First-principles data

DFT (PBE) gives H-phase Ti$_2$AlC (biaxial ε$_∥$ = +1.5%, (0001) plane) a V/N of 14.3 Å³ per atom. DFT (PBEsol) gives ordered In$_{0.25}$Sc$_{0.25}$Al$_{0.5}$N in R$\bar{3}$m (with the lattice vectors of YScAl$_2$N$_4$) an average nearest-neighbor distance of 2.155 angstrom and an In-site bond length averaged over the 6 nearest neighbours of 2.306 angstrom. MS2 predicts that BAlN$_2$ in P$\bar{4}$m2 (remark: doubtful) has a hole effective mass (harmonic mean over directions) of 0.704 m0. PET-OMAD-S (machine-learned potential) gives cubic PbF$_2$ (5 GPa) a longitudinal wave speed c$_L$ in a polycrystal of 3.789 km s⁻¹, a S-wave velocity of the polycrystalline material of 1.529 km s⁻¹ and a θ$_D$ from elastic constants of 204.1 K. Measurements on PbF2 (fluorite, Fm-3m) at ambient pressure find a longitudinal speed of sound of 3.407 km/s (298 K, Hill average of single-crystal elastic constants, resonance) and a transverse speed of sound of 1.717 km/s (single crystal, 300 K, Hill average of single-crystal constants, ultrasonic pulse). Measurements on PbF2 (β, Fm-3m) at ambient pressure find a Debye temperature of 218 K. optB88-vdW predicts that HfSiC$_2$ in R3m (uniaxial strain ∥ [0001]: -1%) has a V/N of 13.1 Å³ per atom. GLLB-SC predicts that vacancy-ordered double perovskite Cs2SnCl6 in Fm-3m (at 1.5 GPa) (remark: doubtful) has a hole effective mass (harmonic mean over directions) of 1.631 m0. DFT (PBEsol) gives ordered Ga$_{0.75}$Al$_{0.25}$Sb in P$\bar{4}$m2 a crystal density of 5.222 g/cm3, an average nearest-neighbor distance of 2.651 angstrom, an a-axis lattice constant of 4.339 angstrom, a c-axis length of 12.21 angstrom and a Sb-site bond length averaged over the 4 nearest neighbours of 2.653 angstrom. DFT (PBEsol) gives Re$_3$Os in Pm$\bar{3}$n (remark: without LO-TO splitting) a maximum zone-center phonon frequency (no LO-TO splitting) of 259 cm^-1.